Calculated properties

We ran DD-PBE0 on HSE06 geometries on a complex of a substitutional gallium dopant and a substitutional zinc dopant (Ga_Si–Zn_Si) in Si (charge 0, spin 1/2, about Cs symmetry, nucleus: Si with 3 Si at 2.32 to 2.36 Å and 1 Zn at 2.39 Å, with the most spin, mean of 2 alike) (remark: probably depends on the cell's size; the isotropic part lacks core polarization) and found that its isotropic ²⁹Si hyperfine parameter A_iso is -31.1 MHz and its ²⁹Si anisotropic HFCC A_aniso (A∥ = A_iso + 2A_aniso) is -15.1 MHz.